DFT results

trigonal Ge2SbGaTe5 in P3m1, +3% biaxial strain in the (0001) plane, other dimensions held by rev-vdW-DF2 → mean distance to the nearest neighbour 2.969 Å, shortest distance from Ga to its first shell of neighbours 2.823 Å, longest distance from Ga to its first shell of neighbours 3.167 Å
hexagonal Ta2RuN3 in P-6, on the lattice of Ta2NbN3 by DFT-PBEsol → mean distance to the nearest neighbour 2.054 Å, mean distance from the Ru site to its 6 nearest neighbours 2.198 Å
rhombohedral CdMnAsCl in R3m, +2% biaxial strain in the (10-10) plane, other dimensions held by DFT-PBE (remark: not the ground state) → mean distance to the nearest neighbour 2.569 Å, shortest distance from Mn to its first shell of neighbours 2.535 Å, longest distance from Mn to its first shell of neighbours 2.610 Å
BaZrO3 in Cmcm, on the lattice of SrZrO3 by DFT-PBEsol → mean distance to the nearest neighbour 2.189 Å, mean distance from the Ba site to its first shell of neighbours 2.823 Å
orthorhombic VTaO4 in Cmmm, on the lattice of CrTaO4 by DFT-PBE → mean distance to the nearest neighbour 1.994 Å, mean distance from the V site to its 6 nearest neighbours 2.008 Å
InGaP2 in P-4m2, on the lattice of InGaAs2 by DFT-PBEsol → mean distance to the nearest neighbour 2.514 Å, mean distance from the P site to its 4 nearest neighbours 2.547 Å
In5GaSe6, free-standing 2D crystal, +3% biaxial strain in its plane by DFT-PBEsol → mean distance to the nearest neighbour 2.617 Å, height between the outermost atoms 5.285 Å, shortest distance from Ga to its first shell of neighbours 2.496 Å, longest distance from Ga to its first shell of neighbours 2.620 Å
tetragonal Ta2Be in I4/mcm, on the lattice of Ta2Ni by DFT-PBEsol → mean distance to the nearest neighbour 2.540 Å, mean distance from the Be site to its 10 nearest neighbours 2.567 Å
WSSe, sheet, -1.2% biaxial strain in its plane by DFT-PBEsol → mean distance to the nearest neighbour 2.436 Å, height between the outermost atoms 3.273 Å, shortest distance from Se to its first shell of neighbours 2.514 Å, longest distance from Se to its first shell of neighbours 2.514 Å
orthorhombic Si3CGe2 in Imm2, +4.5% biaxial strain in the (001) plane, other dimensions held by DFT-PBEsol → mean distance to the nearest neighbour 2.130 Å, shortest distance from C to its first shell of neighbours 1.941 Å, longest distance from C to its first shell of neighbours 2.136 Å
HfZrVSe6, free-standing 2D crystal, +2% biaxial strain in its plane by DFT-PBEsol → mean distance to the nearest neighbour 2.680 Å, shortest distance from Se to its first shell of neighbours 2.602 Å
NiAl2 in Immm, +1.2% shear strain between [010] and [001] by DFT-PBE → mean distance to the nearest neighbour 2.547 Å, shortest distance from Ni to its first shell of neighbours 2.572 Å, longest distance from Ni to its first shell of neighbours 2.730 Å